Calculated properties

non-crystalline HfO₂ carrying 6.7 OH per nm² of surface, Cl atom (in AlCl2; bonded to Al) of the adsorbed product of the step O-H* + AlCl3 → O-AlCl2* + HCl, coverage 0.84 × 10¹⁴ cm⁻² by r2SCAN+rVV10 (remark: one small patch, and a learned potential made the glass; the product may have lower forms) -> bond length Cl-Al 2.12 Å, height above the adsorbate-free surface's top heavy atom 1.9 Å
bare Cu(111) surface, Cl atom (bonded to Al, and to Cu of the surface; one of 2 alike) of intact adsorbed AlMeCl2, coverage 1.14 × 10¹⁴ cm⁻² by r2SCAN+rVV10 -> bond length Cl-Al 2.23 Å, bond length Cl-Cu (to the surface) 2.46 Å, height above the adsorbate-free surface's top heavy atom 2.5 Å
low-cristobalite SiO₂(101) with surface chlorine at an areal density of 4.9 nm⁻², surface Cl atom (bonded to Al of the adsorbate; 0.6 Å above the adsorbate-free surface's top heavy atom) beside reacted AlMe2Cl (split into CH3AlCl2 (with Cl from the slab, on Cl) and CH3 (on Si)), coverage 0.61 × 10¹⁴ cm⁻² by r2SCAN+rVV10 (remark: other products may be lower) -> bond length Cl-Al (to the adsorbate) 2.12 Å
bare amorphous Al2O3, Cl atom (bonded to Al of the surface) of reacted ZrCl4 (split into Cl3Zr (on Al and O) and Cl (on Al)), coverage 0.90 per nm² by r2SCAN+rVV10 (remark: one small patch, and a learned potential made the glass; other products may be lower) -> bond length Cl-Al (to the surface) 2.22 Å, height above the adsorbate-free surface's top heavy atom 0.4 Å